Crystal, Symmetry, System, Functional, Remark, Result
alpha-quartz SiO2, P3221, "defect pair of a C atom occupying an O lattice site and interstitial F, charge -1, atom: Si with 3 O at 1.64 to 1.66 Å and 1 C at 1.74 Å, 1.7 Å from the defect", PBEsol ΔSCF on r2SCAN geometries, such values missed their lab check; the frozen core may make Si's shifts 10 to 20% too large, Si 2p core-level binding energy shift from the defect-free crystal -2.39 eV
amorphous InGaZnO4, -, "O atom (bonded to 2 In and 1 Zn; 2.95 Å from the defect) at an O vacancy holding one H (charge -1; as H on metal; the missing O was bonded to 1 In, 2 Ga and 1 Zn; nearest metals Zn at 1.8 Å, Ga at 2.2 Å, Ga at 2.4 Å, In at 2.5 Å and Ga at 2.9 Å)", r2SCAN, "not checked against measurements; a learned potential made the glass; it may ionize in a larger cell; metals trap two of the electrons, and in HSE06 such forms are almost never as stable as charge +1; includes a lasting rearrangement of the glass; without the cell's charged background, about 0.2 eV higher per unit of positive charge; with the core hole its sign may differ", "O 1s binding energy shift in the initial-state approximation, relative to the O mean in the pristine film -0.39 eV; change in the atom's initial-state O 1s binding energy on introducing the defect 0.25 eV"